monoclinic Ag2AlO4Sc (space group P2/m), 3/3 SL
functional: mBJ
theoretical energy gap: 2.44 eV

hexagonal Au2BaSi2Sr (space group P-6m2), 1/1 SL
functional: HSE
theoretical energy gap: 0.00 eV

tetragonal AuCu2PdSn2 (space group I4mm), 1/1 SL
functional: r²SCAN
theoretical energy gap: 0.00 eV

orthorhombic Co3Pt (space group Pmmn)
functional: PET-OMat-S (machine-learned potential)
formation energy: -0.08 eV atom⁻¹

tetragonal Co2FeRuSc8 (space group P422), 1/1 SL
functional: PET-OMat-S (machine-learned potential)
formation energy: -0.25 eV atom⁻¹

hexagonal Al4GaGeMn2 (space group P-6m2), 1/1 SL
functional: PET-OMat-S (machine-learned potential)
volume per atom: 14.9 Å³/atom

FePtCo2Mn4Pd4 (space group P1), 2 + 2 superlattice
functional: PBEsol+DMFT
remark: not the ground state
maximum PM-phase persistent d-shell moment: 3.773 Bohr magnetons
max. d-shell μ_inst: 3.892 Bohr magnetons

tetragonal AlFe6Ga (space group P4/mmm), 1/1 SL
functional: WC
DOS near EF (about ±0.4 eV): 1.013 states/eV per atom
electron spin polarization in an energy window around EF: -22.67 %
maximum local spin moment: 2.361 Bohr magnetons

hexagonal CuNi (space group P-6m2), 3/3 SL
functional: GGA-PBEsol
volume per atom: 10.9 Å³/atom

tetragonal CoMo2Rh (space group P4/mmm)
functional: HSE
volume per atom: 13.4 Å³/atom

Sc4Ir2CoNi (space group R-3m), 2 + 2 superlattice
functional: MACE-MPA-0 (machine-learned potential)
formation energy: -0.75 eV atom⁻¹

monoclinic Li2RbSeTeTl (space group Pm), 2/2 SL
functional: r²SCAN-L
remark: doubtful
average electron effective mass: 0.41 mₑ

HfTiC (space group R3m), 1 + 1 superlattice
functional: MS-PBEl
DOS near EF (about ±0.4 eV): 0.441 states/eV per atom

monoclinic Ba2SSeSr2Te2 (space group Pm), 2/2 SL
functional: DFT-LDA
orientationally averaged effective hole mass (harmonic average): 0.413 mₑ

orthorhombic CoHf2Pd (space group Amm2)
functional: LAK
DOS near EF (about ±0.4 eV): 0.675 states/eV per atom

tetragonal Fe2GePdPtSi (space group P4mm), 1/1 SL
functional: GGA-PBEsol
density: 10.78 g/cc
avg. NN distance rNN: 2.379 Å
a: 3.560 Å
unit-cell parameter c: 6.245 Å
average distance between Si and its 9 nearest neighbours: 2.462 Å
average distance between Ge and its 9 nearest neighbours: 2.506 Å